DFT results

Formula; Space group; Case; Theory; Remark; Result
rhombohedral Cd1 Se5 Zn4; R3m, No. 160; fluorine-for-selenium substitution, 3a (0, 0, 0.64), allowed μ_i giving the lowest defect ΔH_f; r²SCAN with HSE06 band edges; further charges may be stable; formation energy with Fermi level in mid gap 0.47 eV
tetragonal B4 Co4 Tb1; P4₂/nmc, No. 137; (101) facet, top layer half a layer of Tb₂B₂, then Co, Co₂B₃, Co, Co, Co₂B₃, Co, Tb₂B₂ and Co; r2SCAN meta-GGA; 4f moments left out; moment within spheres of topmost atoms (Co) 0.93 μB